Computed values

r2SCAN gives an O atom (neighbours Ga at 1.81 Å (which has 4 O), In at 2.13 Å (6 O), In at 2.20 Å (5 O), In at 2.63 Å (5 O); 2.5 Å from the defect) at an O vacancy (charge 0; the missing O was bonded to 2 In and 1 Ga; nearest metals Ga at 1.5 Å, In at 1.8 Å, In at 2.4 Å, Zn at 3.2 Å and Zn at 3.2 Å) in amorphous InGaZnO4 quenched at 3 K/ps (remark: not checked against measurements; a learned potential made the glass; with the core hole its sign may differ) an initial-state O 1s core-level shift (CLS) from the mean O binding energy in the defect-free film of 0.29 eV and an initial-state O 1s core-level binding energy shift relative to the same atom in the defect-free structure of 0.39 eV. r2SCAN predicts that an O atom (bonded to 2 In and 1 Zn; 3.80 Å from the defect) at an O vacancy (charge +2; the missing O was bonded to 2 In and 2 Zn; nearest metals Zn at 1.8 Å, Zn at 2.1 Å, In at 2.3 Å, In at 2.7 Å and Ga at 3.3 Å) in amorphous In-Ga-Zn oxide (In:Ga:Zn = 2:1:1) (remark: not checked against measurements; a learned potential made the glass; includes a lasting rearrangement of the glass; without the cell's charged background, about 0.2 eV higher per unit of positive charge; with the core hole its sign may differ) has an initial-state O 1s core-level shift (CLS) from the mean O binding energy in the defect-free film of -0.40 eV and an initial-state O 1s core-level binding energy shift relative to the same atom in the defect-free structure of 0.07 eV.